formula; space group; theory; remark; K_0 [GPa]; measured
orthorhombic Ta5WC6; Cmmm; PET-OMAD-S (machine-learned potential); -; 316; -
orthorhombic Zn3CdS2Se2; Fmm2; Stillinger-Weber (force field); -; 77; -
cubic Na2SbNbO6; Fm-3m; SevenNet-0 (machine-learned potential); -; 168; -
trigonal InGaSb2; P3m1; PBEsol; -; 46; -
orthorhombic CoNi2Cu3; Pmmm; MACE-MPA-0 (machine-learned potential); -; 170; -
orthorhombic Ag2CuSn; Pmn2_1; MACE-MPA-0 (machine-learned potential); -; 74; -
triclinic Ta5NbCN2; P1; MACE-MPA-0 (machine-learned potential); -; 287; -
rhombohedral Sb5As3; R3m; SevenNet-l3i5 (machine-learned potential); -; 33; -
rhombohedral Li4TaBiNb2O12; R3; PBEsol; -; 118; -
rhombohedral IrCo3Si4; R3; r²SCAN+rVV10; -; 255; -
rhombohedral LaAgF4; R-3m; SevenNet-l3i5 (machine-learned potential); -; 56; -
AlInP2; P-4m2; PBEsol; -; 77; -
SrCdZnAs2; P3m1; PET-OMAD-S (machine-learned potential); -; 54; -
monoclinic VMoH; Cm; PBE; -; 217; -
InAlO3; R32; PBE; -; 187; -
tetragonal K5Ca2Bi3; I4/mmm; PET-OMAD-S (machine-learned potential); -; 16; -
rhombohedral La2YScO6; R3; SevenNet-l3i5+D3(BJ) (machine-learned potential); -; 122; -
HgTe; F-43m; SevenNet-l3i5 (machine-learned potential); -; 33; bulk modulus = 43 GPa (zincblende)
orthorhombic TiPdSi2; Pmn2_1; PBE; -; 143; -
cubic Fe (iron); Fm-3m; PBEsol; doubtful; 319; Fe (Im-3m): bulk modulus = 168.3 GPa (300 K)
trigonal AuCu3Sn4; P-3m1; PBEsol; -; 92; -
Zn3Sb2P4; P-43m; PBE; -; 54; -
orthorhombic SnSiO4; Cmmm; rigid-ion Morse (force field); -; 259; -
orthorhombic GeSiO4; Cmmm; rigid-ion Morse (force field); -; 295; -
tetragonal V2FePd; P4/mmm; PET-OMat-S (machine-learned potential); -; 196; -
monoclinic GeSn3O8; P2/m; PBEsol; -; 200; -
tetragonal CdZnO2; P-4m2; PBE; -; 109; -
trigonal Be2AlNi3; P-3m1; SevenNet-0 (machine-learned potential); -; 186; -
tetragonal In4AlP4Sb; I-4; MACE-MPA-0 (machine-learned potential); -; 68; -
WMoGeSi3; Amm2; PBEsol; -; 216; -
ZrTiSe2S2; Cmmm; MACE-MPA-0 (machine-learned potential); -; 74; -
TiMoN2; P-6m2; MACE-MPA-0 (machine-learned potential); -; 347; -